First-principles data

Calculations on an ordered monolayer of the thiol C11H24S (R-SH → RS* + ½ H2, R = undecyl) on bare Ru(0001) (4.54 molecules per nm², 2 per cell) with rev-vdW-DF2 yield a number of gauche bonds in the tails of 0 per cell, a mean number of bonds to the surface of 3 per molecule and a mean bond length from the molecule's S to the surface's Ru of 2.34 Å. With rev-vdW-DF2, we obtain for an ordered monolayer of the silanetriol C18H40O3Si (O-H* + R-Si(OH)3 → O-Si(OH)2R* + H2O, R = octadecyl) on hydroxylated α-Al2O3(0001) (15.3 bridging OH/nm²) (5.11 molecules per nm², 1 per cell) (remark: the silanes aren't cross-linked) a number of gauche bonds in the tails of 0 per cell, a mean number of bonds to the surface of 1 per molecule and a bond length from the molecule's Si to the surface's O of 1.66 Å. Calculations on an ordered monolayer of the amine C8H19N (R-NH2 → RNH2*, R = octyl) on unmodified copper (111) (4.55 molecules per nm², 1 per cell) with rev-vdW-DF2 yield a number of gauche bonds in the tails of 0 per cell, a mean number of bonds to the surface of 1 per molecule and a bond length from the molecule's N to the surface's Cu of 2.19 Å. Calculations on an ordered monolayer of the carboxylic acid C19H38O2 (R-COOH → RCOO* + H*, R = octadecyl, H* on a surface anion) on clean Cu2O(111) surface (3.23 molecules per nm², 1 per cell) with rev-vdW-DF2 (remark: a non-stoichiometric surface may be more stable; protons moved, so the layer isn't quite the equation's product; includes a rearrangement of the surface) yield a number of gauche bonds in the tails of 0 per cell, a mean number of bonds to the surface of 1 per molecule and a bond length from the molecule's O to the surface's Cu of 1.87 Å.